The band of the Si-O stretch of OH bonded to Hf and Si (2 modes per cell) at the reacting site after the step O-H* + HfCl4 → O-HfCl3* + HCl on α-quartz SiO₂(101̄0) covered with vicinal silanols at a density of 7.6 nm⁻² (computational cell 1.3 nm² in area) was studied in DFT (PBEsol) (remark: such values missed their lab check in r2SCAN+rVV10; the product may have lower forms), where its harmonic freq. (intensity-weighted avg.) equals 874 cm-1.